Simulation summary

| compound | system | functional | shortest O–Pt_surf bond distance [angstrom] | longest adsorbate–surface O–Pt bond [angstrom] | height relative to the topmost heavy atom of the surface before adsorption [angstrom] |
|---|---|---|---|---|---|
| bare Pt(111) | O atom (bonded to 3 Pt of the surface) of adsorbed atomic O, coverage 0.94 per nm² | r2SCAN+rVV10 | 2.02 | 2.03 | 1.1 |